- tetragonal sodium cadmium phosphate (I-4, tetragonal): MACE-MPA-0 (machine-learned potential) heat of formation -2.1 eV atom⁻¹
- hexagonal ZnAgZr (P-6m2, hexagonal): DFT-PBEsol heat of formation -0.2 eV atom⁻¹
- rhombohedral CuMgBa2 (R3m, rhombohedral): SCAN heat of formation 0.0 eV atom⁻¹
- rhombohedral NaClF2 (R-3m, rhombohedral): DFT-r2SCAN heat of formation -1.7 eV atom⁻¹
- orthorhombic AlCdAsO (Pca21, orthorhombic): MACE-MPA-0+D3(BJ) (machine-learned potential) heat of formation -1.0 eV atom⁻¹
- Ga4PN3 (R3m): PET-MAD-S 1.6 (machine-learned potential) heat of formation -0.4 eV atom⁻¹
- tetragonal OsCaO4 (I41/a, tetragonal): r²SCAN+rVV10 heat of formation -1.9 eV atom⁻¹
- MgGeN2 (I-42d): DFT (LDA) heat of formation -0.8 eV atom⁻¹
- tetragonal TiTlAuAg2S4 (P-42m, tetragonal): mBEEF heat of formation -0.6 eV atom⁻¹
- Ga3B2As4Sb (Imm2): DFT-PBEsol heat of formation 0.0 eV atom⁻¹
- monoclinic Hf2Ga2O7 (C2/m, monoclinic): DFT-HSE06 heat of formation -2.6 eV atom⁻¹
- rhombohedral PbVO2 (R-3m, rhombohedral): DFT-r2SCAN heat of formation -1.8 eV atom⁻¹
- Y6LuScO2 (Fm-3m): DFT-PBEsol heat of formation -1.2 eV atom⁻¹
- tetragonal SnRuSc2 (P4/mmm, tetragonal): DFT-PBEsol heat of formation -0.6 eV atom⁻¹
- KBaTi2O6 (Pmm2): DFT-PBEsol heat of formation -2.8 eV atom⁻¹
- orthorhombic TeSe2 (Cmmm, orthorhombic): DFT (LDA) (remark: doubtful: it includes the strain energy of another functional's geometry) heat of formation 0.1 eV atom⁻¹